DFT results

Task: estimate the r²SCAN result for RuAl4 (Cmmm).
Answer: atomic volume 16 Å3/atom

Q: What does HSE06 give for Ca3PbTe4 (Pmmm)?
A: The computed band gap E_g is 2.1 eV.

Q: What does r²SCAN give for YMg4Zr4 (I4/mmm)?
A: The atomic volume is 24 Å3/atom.

Q: What does r²SCAN+rVV10 give for RbKGa2O4 (Pbca)?
A: The atomic volume is 15 Å3/atom.

Task: estimate the r²SCAN+U result for TiNbO2 (R-3m).
Answer: bulk modulus K 235 GPa

Q: What does r²SCAN give for GdAu3O6 (C2/m)?
A: The computed minimum direct band gap is 1.23 eV.

Q: What does PBEsol give for Ni2ZnIn (Fm-3m)?
A: The magnetic moment is 0.0 Bohr magnetons per atom.

Q: What does r²SCAN+rVV10 give for a (013) slab of Y3C (Immm)?
A: The vacuum work function is 3.6 eV.

Q: What does r²SCAN+U give for Ca2CrRuO6 (P2_1/c)?
A: The computed Kane energy at the minimum direct band gap is 0.00 eV, the computed optical absorption edge minus bandgap is 0.18 eV, the double refraction for 589 nm light is 0.027 and the 589 nm refractive index is 2.12.

Task: estimate the r²SCANh result for Ga2Al2Sb3As (P-4m2).
Answer: static dielectric constant κ 13

Q: What does r²SCAN give for a (01-13) slab of AlGe2Si2As (P3m1) (remark: may be polar)?
A: The surface energy γ is 1.2 J/m².

Task: estimate the r²SCAN result for MgMnTeO6 (P4_2nm) (temperature: 300).
Answer: 4ph scattering rate Γ_4ph normalised by the total rate for heat-carrying modes at room temperature (BTE with r2SCAN force constants) 2.9 % and phonon mean free path at which the normalized cumulative κ_L reaches 0.5 (BTE with r2SCAN, T = 300 K) 101.0 nm

Task: estimate the r²SCAN, quasi-harmonic to first order result for HfTaCo4 (F-43m).
Answer: mean linear thermal expansion coefficient at room temperature from r2SCAN 8.2 10⁻⁶/K, r²SCAN mean coefficient of linear thermal expansion (CLTE) between 300 and 1000 K 8.5 10⁻⁶/K, r2SCAN-calculated mean Grüneisen constant at room temperature 1.63 and isochoric temperature derivative of pressure at room temperature from r2SCAN 4.89 MPa/K

Q: What does r²SCAN+U give for double perovskite bismuth iron chromium oxide?
A: The magnetic moment is 0.2 Bohr magnetons per atom.

Task: estimate the r²SCAN+rVV10 result for a (11-20) slab of Tl2W3Te7I6 (P31m).
Answer: surface energy γ 0.2 J/m²

Q: What does HSE06 give for Na3Cu3SeS2 (Cmcm)?
A: The computed minimum direct band gap is 2.01 eV and the computed electronic band gap E_g with SOC included is 1.72 eV.